According to r2SCAN on HSE06 geometries, Al on Hf's site next to W on Hf's site in monoclinic HfO2 (P21/c) (charge -1, spin 1, about C1 symmetry, nucleus: Al with 6 O at 1.85 to 2.12 Å, part of the defect, 3.35 Å from the atom with the most spin) has a spin density integrated over the atom's Voronoi cell of 0.009 electrons.
According to PBEsol on HSE06 geometries, a nearest-neighbor Si_Ga–Vac_Ga pair in zinc-blende GaP (charge +1, spin 3/2, about Cs symmetry, nucleus: P with 3 Ga at 2.35 to 2.36 Å, with the most spin) (remark: the ground state is unsure; not a gapped ground state in this method) has a spin density integrated over the atom's Voronoi cell of 0.502 electrons.
At the DD-PBE0 on HSE06 geometries level, Au on Si's site next to interstitial vanadium (V, which isn't a vacancy) in diamond cubic Si (Fd-3m) (charge +2, spin 1, about C2v symmetry, nucleus: Si with 4 Si at 2.34 to 2.35 Å, 4.8 Å from the atom with the most spin, mean of 2 alike) shows a spin density integrated over the atom's Voronoi cell of 0.020 electrons.
At the r2SCAN on HSE06 geometries level, a vacancy of O next to interstitial H in hexagonal La2O3 (P-3m1) (charge -3, spin 1, on the O site with 4 La at a mean 2.39 Å, about C3v symmetry, nucleus: La with 6 O at 2.41 to 2.87 Å, 3.71 Å from the atom with the most spin) (remark: not fully relaxed) shows a spin density integrated over the atom's Voronoi cell of 0.112 electrons.
According to r2SCAN on HSE06 geometries, Cl on C's site next to Ti on Si's site in 4H-SiC (P63mc) (4H polytype, charge +1, spin 1, on the quasi-cubic site of C and the quasi-cubic site of Si, about Cs symmetry, nucleus: Si with 4 C at 1.88 to 1.90 Å, 5.68 Å from the atom with the most spin) (remark: the ground state is unsure) has a spin density integrated over the atom's Voronoi cell of 0.021 electrons.
According to PBEsol on HSE06 geometries, a nearest-neighbor Se_As–Vac_Ga pair in zinc-blende GaAs (F-43m) (charge -1, spin 1/2, about Cs symmetry, nucleus: As with 4 Ga at 2.45 to 2.47 Å, 4.16 Å from the atom with the most spin, mean of 2 alike) (remark: probably depends on the cell's size) has a spin density integrated over the atom's Voronoi cell of 0.021 electrons.
At the DD-PBE0 on HSE06 geometries level, a nearest-neighbor F_O–Vac_Hf pair in zircon-type HfSiO4 (charge 0, spin 1/2, about C1 symmetry, nucleus: Hf with 8 O at 2.11 to 2.27 Å, 4.17 Å from the atom with the most spin) (remark: this charge is never the stable one) shows a spin density integrated over the atom's Voronoi cell of 0.000 electrons.
At the HSE level, Ga on Al's site next to a vacancy of N in wurtzite AlN (P63mc) (charge +2, spin 1/2, about Cs symmetry, nucleus: Al with 4 N at 1.87 to 1.91 Å, 3.02 Å from the atom with the most spin, mean of 2 alike) shows a spin density integrated over the atom's Voronoi cell of 0.004 electrons, a s-projected spin magnetization within the atom's PAW sphere of 0.001 electrons, a spin-up minus spin-down p occupation in the atom's PAW sphere of 0.001 electrons and a Nd↑ − Nd↓ in the atom's PAW sphere of 0.001 electrons.
At the DD-PBE0 on HSE06 geometries level, a nearest-neighbor Li_Mg–N_O pair in periclase (MgO) (charge 0, spin 1, about C2v symmetry, nucleus: Mg with 5 O at 2.03 to 2.12 Å and 1 N at 2.19 Å, 2.19 Å from the atom with the most spin, mean of 4 alike) shows a spin density integrated over the atom's Voronoi cell of 0.008 electrons.
At the HSE level, a nearest-neighbor O_P–Si_In pair in ZB InP (charge +1, spin 1/2, about Cs symmetry, nucleus: In with 4 P at 2.55 to 2.57 Å, 4.16 Å from the atom with the most spin, mean of 2 alike) (remark: this charge is never the stable one) shows a spin density integrated over the atom's Voronoi cell of 0.013 electrons, a s-projected spin magnetization within the atom's PAW sphere of 0.004 electrons, a spin-up minus spin-down p occupation in the atom's PAW sphere of 0.008 electrons and a Nd↑ − Nd↓ in the atom's PAW sphere of 0.002 electrons.
At the r2SCAN on HSE06 geometries level, a nearest-neighbor C_O–Cu_i pair in α-quartz SiO2 (charge +2, spin 1/2, about C1 symmetry, nucleus: Si with 3 O at 1.57 to 1.68 Å and 1 C at 1.84 Å, 1.84 Å from the atom with the most spin) (remark: may be spin-contaminated) shows a spin density integrated over the atom's Voronoi cell of 0.014 electrons.
At the PBEsol on HSE06 geometries level, a nearest-neighbor In_Sn–H_i pair in rutile SnO2 (P42/mnm) (charge +1, spin 1/2, about C1 symmetry, nucleus: Sn with 6 O at 2.04 to 2.09 Å, 4.91 Å from the atom with the most spin) shows a spin density integrated over the atom's Voronoi cell of -0.001 electrons.
At the r2SCAN on HSE06 geometries level, the point defect Cu_Ge in Ge-I (at the measured lattice, charge -2, spin 1/2, about Cs symmetry, nucleus: Cu with 4 Ge at 2.30 to 2.35 Å, part of the defect, 2.35 Å from the atom with the most spin) (remark: probably depends on the cell's size; sensitive to the k-mesh) shows a spin density integrated over the atom's Voronoi cell of 0.161 electrons.
At the r2SCAN on HSE06 geometries level, a nearest-neighbor Mg_C–N_C pair in C (Fd-3m) (charge +1, spin 1, about C3v symmetry, nucleus: C with 3 C at 1.48 to 1.49 Å and 1 Mg at 1.87 Å, with the most spin, mean of 3 alike) shows a spin density integrated over the atom's Voronoi cell of 0.385 electrons.
At the r2SCAN on HSE06 geometries level, Si on Al's site next to Zn on Al's site in alpha-Al2O3 (R-3c) (charge -1, spin 1/2, about C1 symmetry, nucleus: O with 1 Si at 1.74 Å and 3 Al at 1.88 to 2.09 Å, 1.74 Å from the atom with the most spin) (remark: this charge is never the stable one) shows a spin density integrated over the atom's Voronoi cell of 0.051 electrons.
According to r2SCAN on HSE06 geometries, a nearest-neighbor Sr_Hf–Sr_Hf pair in ZrHfO4 (Pc) (polar orthorhombic phase, Hf and Zr in alternate (001) planes, charge -1, spin 1/2, about C1 symmetry, nucleus: Hf with 7 O at 2.04 to 2.28 Å, 3.11 Å from the atom with the most spin) (remark: this charge is never the stable one) has a spin density integrated over the atom's Voronoi cell of -0.004 electrons.